Computed values

Compound	Symmetry	Case	Functional	Remark	ΔE (vs. I-43d phase) [meV/atom]
gamma-trisilicon tetranitride	Fd-3m	-	r²SCAN+D4	doubtful: it includes the strain energy of another functional's geometry	53.19
beta-germanium(IV) nitride	-	P63/m before relaxation	GGA-PBEsol	-	-48.60
hexagonal Si3P4	P63	-	revPBE+D3(BJ)	doubtful: it includes the strain energy of another functional's geometry	83.89